{"compound": "Fd-3m MgAl2O4(100) on Pca21 CoAsS(010)", "method": "r2SCAN+rVV10 with HSE06 band edges", "VBM of MgAl2O4 relative to CoAsS [eV]": -3.05, "CBM of MgAl2O4 relative to CoAsS [eV]": 2.44}
{"compound": "I4/mcm Ni2B(101)/Fm-3m Pd(111)", "method": "r2SCAN+rVV10", "work of separation [J m⁻²]": 4.13, "closest atomic contact across the interface [angstrom]": 2.11, "contact potential difference Φ(Ni2B) − Φ(Pd) [eV]": -0.31}
{"compound": "amorphous Al2O3 with a crystalline Hf3MoC4 metal gate, with 2 O/nm² at the interface", "method": "r2SCAN", "remark": "a learned potential made the glass; this method failed its lab check", "EWF [eV]": 5.277}
{"compound": "interface of In0.1875Al0.625Ga0.1875N with Ga0.4375Al0.5625N, coherently strained to (10−10)-oriented GaN", "method": "HSE06 + spin-orbit coupling", "CBM of Ga0.4375Al0.5625N relative to In0.1875Al0.625Ga0.1875N [eV]": 0.436, "calculated Eg(In0.1875Al0.625Ga0.1875N) [eV]": 3.640, "calculated Eg(Al0.5625Ga0.4375N) [eV]": 4.117}
{"compound": "amorphous Ti0.7Ga0.3O1.35N0.34 deposited on 4H-SiC", "method": "r2SCAN with hybrid band edges", "remark": "a learned potential made the glass", "hole barrier height [eV]": 1.18}
{"compound": "interface of LaLu0.5Al0.5O3 with NaTaO3, coherently strained to (001)-oriented SrTiO3", "method": "a dielectric-dependent hybrid + spin-orbit coupling", "remark": "this method failed a lab check: barrier for electrons", "CBM of NaTaO3 relative to LaLu0.5Al0.5O3 [eV]": -2.617}
{"compound": "I4/mmm TiAl3(001)/Pnma ThS2(100)", "method": "r2SCAN+rVV10", "closest atomic contact across the interface [angstrom]": 2.44, "interfacial dipole energy [eV]": -0.72}
{"compound": "amorphous B0.6Mg0.4O1.3 deposited on 4H-SiC", "method": "r2SCAN", "remark": "a learned potential made the glass", "mass density of the insulator [g/cc]": 2.072, "optical dielectric constant of the insulator": 2.186}
{"compound": "Re3Mo on amorphous SiO2", "method": "r2SCAN with HSE06 band edges", "remark": "a learned potential made the glass; doubtful", "p-type SBH [eV]": 5.128}
{"compound": "R-3m MgAl2Se4(0001) on Pna21 ZnCl2(110)", "method": "r2SCAN+rVV10 with HSE06 band edges", "VBM of MgAl2Se4 relative to ZnCl2 [eV]": 3.07, "CBM of MgAl2Se4 relative to ZnCl2 [eV]": -0.54}
{"compound": "film of Cu(001) on corundum-structured Al2O3(11−20)", "method": "r2SCAN+rVV10", "remark": "this method failed a lab check: a work of adhesion's change between two substrates", "work of separation [J m⁻²]": 1.21, "work of adhesion (lesser of the work of separation and twice the metal surface energy) [J m⁻²]": 1.21, "wetting angle θ [degrees]": 114, "experiment": "Cu on Al2O3 (α): work of adhesion = 0.475 J/m² (solid metal, hydrogen atmosphere, high temperature, contact angle)"}
{"compound": "interface of Al0.8125In0.1875N with Ga0.8125In0.1875N, coherently strained to (10−10)-oriented GaN", "method": "HSE06 + spin-orbit coupling", "CBM of Ga0.8125In0.1875N relative to Al0.8125In0.1875N [eV]": -0.705, "calculated Eg(In0.1875Al0.8125N) [eV]": 3.589, "calculated Eg(In0.1875Ga0.8125N) [eV]": 2.484}